DFT results

DFT (LDA) predicts that La2YScO6 (P-6m2) has a C33 of 359.5 GPa, a C44 of 30.57 GPa, a frequency of the highest optical mode at Γ in the computed cell of 656.8 1/cm, an energy relative to the composition-weighted average of LaYO3 and LaScO3 in their P-6m2 forms of 16.01 meV per atom, a ν_H of 0.350 and a polycrystalline longitudinal sound velocity of 6.219 km/s.